Crystal, Space group, Functional, E_surf [J/m2]
Cr3Mg4N8Ti(01-12) surface, "R-3m, No. 166", PBEsol, 0.99